DFT results

Mg2La2Pd (space group I4/mmm) (-1.5% biaxial strain in the (001) plane) was studied in r2SCAN meta-GGA, where its mean atomic volume equals 27.0 A^3/atom.